one Pd dopant at a first-layer Ru lattice site of the Ru(0001) slab / rev-vdW-DF2 / height of Pd above the clean surface's top atoms: 0.18 Å / displacement of Pd from the lattice site: 0.18 Å / distance from Pd to the nearest Ru: 2.73 Å / Bader charge of Pd: -0.29 e / largest displacement of a host atom: 0.05 Å